DFT results

a 5-atom Nb cluster on Ir(111), lowest heaped or upright form
functional: r²SCAN+rVV10
remark: the program warned about an electronic state
closest Nb···Nb contact within the cluster: 2.62 Å
minimum distance to surface Ir atoms: 2.52 Å
Bader charge transfer from the cluster to the support (positive when the cluster loses electrons): 3.32 e
cluster-projected net spin moment, Hirshfeld scheme: 0.0 μB
cluster–support adhesion energy, E_adh (gas-phase cluster fixed in the adsorbed geometry as reference, positive for binding): 19.18 eV

a 6-atom Nb cluster on bare ZrN(100), lowest heaped or upright form
functional: r²SCAN+rVV10
remark: the program warned about an electronic state
closest Nb···Nb contact within the cluster: 2.45 Å
minimum distance to surface N atoms: 2.05 Å
Bader charge transfer from the cluster to the support (positive when the cluster loses electrons): 0.09 e
cluster-projected net spin moment, Hirshfeld scheme: 2.6 μB
cluster–support adhesion energy, E_adh (gas-phase cluster fixed in the adsorbed geometry as reference, positive for binding): 17.44 eV

2-atom Nb cluster on the Ag(111) surface, lowest flat-lying form
functional: r²SCAN+rVV10
closest Nb···Nb contact within the cluster: 2.08 Å
minimum distance to surface Ag atoms: 2.76 Å
Bader charge transfer from the cluster to the support (positive when the cluster loses electrons): 0.84 e
cluster-projected net spin moment, Hirshfeld scheme: 0.4 μB
cluster–support adhesion energy, E_adh (gas-phase cluster fixed in the adsorbed geometry as reference, positive for binding): 4.38 eV